Simulation summary

Task: estimate the PW91 result for Fe₇W (space group Im3̄m) (under +2.25% shear between [110] and [001]).
Answer: density of states within about 0.2 eV of the Fermi energy 0.601 states/eV per atom, degree of spin polarisation around E_F -0.17 %, maximum spin magnetic moment on a single atom 2.433 Bohr magnetons, ΔE vs. the undeformed cell 2.388 meV atom⁻¹ and shear stress σ_s 2.888 GPa

Q: What does DFT-LDA give for strontium subnitride (Sr₂N) (space group R3̄m)?
A: The density of states within about 0.2 eV of the Fermi energy is 0.303 states/eV per atom and the mean magnitude of the group velocity on the Fermi surface is 4.889 10⁵ m/s.

Q: What does DFT (PBE) give for MoNi3 (space group Pmmn) (+1.5% shear strain between [010] and [001])?
A: The density of states within about 0.2 eV of the Fermi energy is 0.786 states/eV per atom.

Task: estimate the DFT (PBE) result for AlZn (space group Cm) (+1% equibiaxial strain in (001)).
Answer: density of states within about 0.2 eV of the Fermi energy 0.312 states/eV per atom, ΔE vs. the undeformed cell 0.294 meV atom⁻¹ and mean biaxial stress (tension positive) 0.501 GPa

Task: estimate the DFT (PBE) result for C₂Si₃Sn (space group I4̄m2) (under 20 GPa pressure).
Answer: density of states within about 0.2 eV of the Fermi energy 0.336 states/eV per atom

Task: estimate the DFT (r2SCAN) result for NaW2S4 (space group P2/m).
Answer: density of states within about 0.2 eV of the Fermi energy 0.565 states/eV per atom

Q: What does DFT (PBE) give for cubic Laves phase MgZn₂?
A: The density of states within about 0.2 eV of the Fermi energy is 0.237 states/eV per atom.

Task: estimate the WC result for AgF₄Ni (space group Cmmm) (remark: doubtful).
Answer: density of states within about 0.2 eV of the Fermi energy 0.388 states/eV per atom and degree of spin polarisation around E_F 33.45 %

Q: What does DFT (r2SCAN) give for RbFePBr (space group Cc) (+3% uniaxial strain along [001]) (remark: doubtful)?
A: The density of states within about 0.2 eV of the Fermi energy is 0.550 states/eV per atom.

Task: estimate the DFT (PBE) result for Cd3Zn3C2Te2 (space group Cmm2) (+3.6% biaxial strain in the (001) plane) (remark: doubtful).
Answer: density of states within about 0.2 eV of the Fermi energy 0.223 states/eV per atom

Task: estimate the DFT (PBE) result for BiVN2F2 (space group Cmmm) (+2.25% shear strain between [001] and [100]).
Answer: density of states within about 0.2 eV of the Fermi energy 0.337 states/eV per atom, degree of spin polarisation around E_F 14.69 %, maximum spin magnetic moment on a single atom 1.096 Bohr magnetons, ΔE vs. the undeformed cell 1.502 meV atom⁻¹ and shear stress σ_s 1.496 GPa

Q: What does DFT (PBEsol) give for a two-dimensional crystal of MoO₆Te?
A: The density of states within about 0.2 eV of the Fermi energy is 0.645 states/eV per atom.